Compound; Space group; Method; Result
TiTa2Nb2B6; Cmmm, no. 65; r2SCAN; energy of formation -0.92 eV per atom
Rb3YbV2O8; P-3m1, no. 164; r2SCAN; "field gradient Vzz (V) -1.65 ×10²¹ V/m²; field gradient's asymmetry (V) 0.00; quadrupole coupling size (V) 2.07 MHz; highest NQR line (V) 0.444 MHz"
vanadomalayaite (CaVSiO5); -; r2SCAN+U; "elastic constant (C44) 47.3 GPa; elastic constant (C55) 107 GPa; elastic constant (C66) 66.0 GPa; elastic constant (C15) 47.6 GPa; elastic constant (C25) 6.3 GPa; elastic constant (C35) -22.3 GPa"
C13H11NO; P-1, no. 2; r2SCAN+rVV10; "hole mass (at 5° from the normal to the bc plane) 4.6 m_e; hole mass (at 14° from the normal to the ab plane) 9.8 m_e"
Cs3Pu(PO4)2; C2/m, no. 12; r2SCAN+U; "nearest neighbours (P–O) 1.52 Å; nearest neighbours (Pu–O) 2.35 Å; nearest neighbours (Cs–O) 2.92 Å"
CuCoF5; Immm, no. 71; HSE06; computed least direct gap 2.69 eV
Zr2Ni9Sn; P4/mmm, no. 123; r2SCAN; "unscreened plasma energy of free electrons 1.97 eV; least unscreened plasma energy over polarisations 1.13 eV; lowest plasmon 15.43 eV; plasmonic quality −ε1/ε2 at 633 nm 0.19; sunlight absorbed by an opaque piece 38 %; daylight through a 10 nm film 17 %"
Ba3Pt2Au3; Cmcm, no. 63; r2SCAN; "mean Bader charge (Ba) 1.35 e; mean Bader charge (Pt) -0.94 e; mean Bader charge (Au) -0.73 e"
magnesium tin nitride (MgSnN2); I-42d, no. 122; r2SCAN; "bulk over shear modulus 2.07; longitudinal sound speed 6.57 km/s; transverse sound speed 3.56 km/s; mean sound speed 3.97 km/s; Debye temperature 492 K; minimum lattice thermal conductivity 1.3 W/(m K)"
Mg2ZnP2; P3m1, no. 156; HSE06; computed band gap 1.65 eV
La8CoCu2; C2/m, no. 12; r2SCAN; "resistivity times mean free path along worst axis 33.2 ×10⁻¹⁶ Ω m²; spin polarisation of current 28 %"
Cs4SnS4; P42/nmc, no. 137; r2SCAN + SOC; "valence spin splitting 0.00 meV; valence spin splitting coefficient α 0.00 eV Å; conduction spin splitting 0.00 meV; conduction spin splitting coefficient α 0.00 eV Å"